DFT results

Formula & Space group & measured & Theory & Shear modulus of a randomly oriented polycrystal [GPa] & Isotropic Young's modulus [GPa] & ν_iso & C11 [GPa] & C12 [GPa] & C13 [GPa] \\
\hline
calcite CaCO3 & R-3c & shear modulus = 32 GPa (calcite), Young's modulus = 88.3 GPa (polycrystal, compacted powder, extrapolated to zero porosity, four-point beam bending), Poisson's ratio = 0.314 (calcite, 298 K, Hill average from measured single-crystal stiffnesses, ultrasonic pulse), C11 = 146.26 GPa (calcite, single crystal, 298 K), C12 = 53.9 GPa (calcite), C13 = 54.64 GPa (calcite, single crystal, 300 K) & DFT-r2SCAN & 33.4 & 88.4 & 0.323 & 160 & 66.0 & 60.7 \\